Computed values

[PW6B95-D3(BJ)//ωB97X-D3(BJ)] the gas-phase silylation SnCl4 + Si2Cl6 → Sn(SiCl3)Cl3 + SiCl4 (remark: not checked against measurements): H(products) − H(reactants) at 298 K = -41.5 kJ mol⁻¹
[r2SCAN-D4//ωB97X-D3(BJ)] the gas-phase ligand exchange RuF5 + SiH(CH3)3 → RuHF4 + SiF(CH3)3 (remark: not checked against measurements): H(products) − H(reactants) at 298 K = -217.1 kJ mol⁻¹
[PBE0-D3(BJ)//ωB97X-D3(BJ)] Al(N(CH3)2)3 + O → Al(CH3NCH2)(N(CH3)2)2 + OH in the gas phase: H(products) − H(reactants) at 298 K = -58.5 kJ mol⁻¹
[CCSD(T)//ωB97X-D3(BJ)] abstraction SiHCl3(g) + F(g) → SiCl3(g) + HF(g): H(products) − H(reactants) at 298 K = -177.4 kJ mol⁻¹
[r2SCAN-D4//ωB97X-D3(BJ)] gas-phase ligand exchange MoO2(acac)2 + SiH3N(CH3)2 → MoO2(N(CH3)2)(acac) + SiH3OC(CH3)(CHC(CH3)(O)), acac: acetylacetonate (remark: not checked against measurements): H(products) − H(reactants) at 298 K = 52.4 kJ mol⁻¹
[PBE0-D3(BJ)//ωB97X-D3(BJ)] the gas-phase ligand exchange Ru(CH2CHCH2)2(cod) + SiH2Cl2 → Ru(CH2CHCH2)(cod)Cl + SiH2ClCH2CHCH2, cod: 1,5-cyclooctadiene (remark: not checked against measurements): H(products) − H(reactants) at 298 K = 70.6 kJ mol⁻¹
[PBE0-D3(BJ)//ωB97X-D3(BJ)] gas-phase silylation Hf(N(CH3)2)3Cp + Si2H6 → Hf(N(CH3)2)2(SiH3)Cp + SiH3N(CH3)2 (remark: not checked against measurements): H(products) − H(reactants) at 298 K = 24.7 kJ mol⁻¹
[PBE0-D3(BJ)//ωB97X-D3(BJ)] homogeneous gas reaction in which HfH2F2 and BH3 swap ligands to yield HfH3F and BH2F (remark: not checked against measurements): H(products) − H(reactants) at 298 K = 90.8 kJ mol⁻¹
[PBE0-D3(BJ)//ωB97X-D3(BJ)] gas-phase oxidative addition TaHCp2 + HBr → TaH2Cp2Br (remark: the same calculation in ωB97M-V missed its lab check on transition metals' reaction enthalpies; strong spin-orbit coupling is left out): H(products) − H(reactants) at 298 K = -206.2 kJ mol⁻¹
[r2SCAN-D4//ωB97X-D3(BJ)] homogeneous gas reaction in which Al(C2H5)F2 and Zn(C2H5)2 swap ligands to yield Al(C2H5)2F and Zn(C2H5)F (remark: not checked against measurements): H(products) − H(reactants) at 298 K = 74.9 kJ mol⁻¹
[ωB97M-V//ωB97X-D3(BJ)] gas-phase addition pathway from MoO2Br2 + HBr to MoO(OH)Br3 (remark: not checked against measurements): H(products) − H(reactants) at 298 K = 8.8 kJ mol⁻¹, Δ_rG(100 °C, 1 bar) = 59.3 kJ mol⁻¹, Δ_rG(200 °C, 1 bar) = 73.1 kJ mol⁻¹, Δ_rG(300 °C, 1 bar) = 86.8 kJ mol⁻¹, Δ_rG(400 °C, 1 bar) = 100.4 kJ mol⁻¹
[r2SCAN-D4//ωB97X-D3(BJ)] reaction of SiH2Cl2 with CH3SH to form SiH2ClSCH3 and HCl in the gas phase: H(products) − H(reactants) at 298 K = 30.4 kJ mol⁻¹
[PBE0-D3(BJ)//ωB97X-D3(BJ)] reaction of Mo(CH3O)2Cl3 with CH3OH to form Mo(CH3O)3Cl2 and HCl in the gas phase (remark: the same calculation in ωB97M-V missed its lab check on transition metals' reaction enthalpies): H(products) − H(reactants) at 298 K = 10.4 kJ mol⁻¹
[ωB97M-V//ωB97X-D3(BJ)] gas-phase silylation W((CH3)3CN)2(N(CH3)2)2 + Si2H6 → W((CH3)3CN)2(N(CH3)2)(SiH3) + SiH3N(CH3)2 (remark: not checked against measurements): H(products) − H(reactants) at 298 K = -12.5 kJ mol⁻¹, Δ_rG(100 °C, 1 bar) = -19.2 kJ mol⁻¹, Δ_rG(200 °C, 1 bar) = -21.2 kJ mol⁻¹, Δ_rG(300 °C, 1 bar) = -23.2 kJ mol⁻¹, Δ_rG(400 °C, 1 bar) = -25.2 kJ mol⁻¹
[PW6B95-D3(BJ)//ωB97X-D3(BJ)] homogeneous gas reaction in which SiF3CH3 and Al(CH3)3 swap ligands to yield SiF2(CH3)2 and Al(CH3)2F (remark: not checked against measurements): H(products) − H(reactants) at 298 K = -49.9 kJ mol⁻¹
[CCSD(T)//ωB97X-D3(BJ)] reaction of Ni(NH2)Cl with NH3 to form Ni(NH2)2 and HCl in the gas phase (remark: the same calculation in ωB97M-V missed its lab check on transition metals' reaction enthalpies; a large T1 diagnostic): H(products) − H(reactants) at 298 K = 97.8 kJ mol⁻¹
[PW6B95-D3(BJ)//ωB97X-D3(BJ)] protolytic cleavage of a ligand from MoI4 by CH3CH(CH3)OH yielding Mo(CH3CH(CH3)O)I3 and HI in the gas phase (remark: the same calculation in ωB97M-V missed its lab check on transition metals' reaction enthalpies): H(products) − H(reactants) at 298 K = 19.3 kJ mol⁻¹
[PBE0-D3(BJ)//ωB97X-D3(BJ)] the gas-phase protolysis WH2(O)F2 + H2 → WH3(O)F + HF (remark: the same calculation in ωB97M-V missed its lab check on transition metals' reaction enthalpies): H(products) − H(reactants) at 298 K = 74.0 kJ mol⁻¹
[r2SCAN-D4//ωB97X-D3(BJ)] reaction of HfH2(CH3O)2 with H2 to form HfH3(CH3O) and CH3OH in the gas phase (remark: the same calculation in ωB97M-V missed its lab check on transition metals' reaction enthalpies): H(products) − H(reactants) at 298 K = 205.6 kJ mol⁻¹
[r2SCAN-D4//ωB97X-D3(BJ)] gas-phase protolysis NiCp2 + PH3 → Ni(PH2)Cp + CpH (remark: the same calculation in ωB97M-V missed its lab check on transition metals' reaction enthalpies): H(products) − H(reactants) at 298 K = 117.7 kJ mol⁻¹
[PW6B95-D3(BJ)//ωB97X-D3(BJ)] gas-phase protolysis TaH3Cp2 + CH3CH2OH → TaH2(CH3CH2O)Cp2 + H2 (remark: the same calculation in ωB97M-V missed its lab check on transition metals' reaction enthalpies): H(products) − H(reactants) at 298 K = -22.9 kJ mol⁻¹
[r2SCAN-D4//ωB97X-D3(BJ)] gas-phase abstraction Nb(N(CH3)2)5 + CH3 → Nb(CH3NCH2)(N(CH3)2)4 + CH4 (remark: the same calculation in ωB97M-V missed its lab check on transition metals' reaction enthalpies): H(products) − H(reactants) at 298 K = -83.4 kJ mol⁻¹
[r2SCAN-D4//ωB97X-D3(BJ)] the gas-phase ligand exchange Ir(Me-amd)(CO)2 + AlCl3 → IrCl(CO)2 + Al(Me-amd)Cl2, Me-amd: N,N'-dimethylacetamidinate (remark: not checked against measurements): H(products) − H(reactants) at 298 K = -7.0 kJ mol⁻¹
[r2SCAN-D4//ωB97X-D3(BJ)] gas-phase abstraction MoHCp(CO)3 + CH3 → MoCp(CO)3 + CH4 (remark: the same calculation in ωB97M-V missed its lab check on transition metals' reaction enthalpies): H(products) − H(reactants) at 298 K = -138.9 kJ mol⁻¹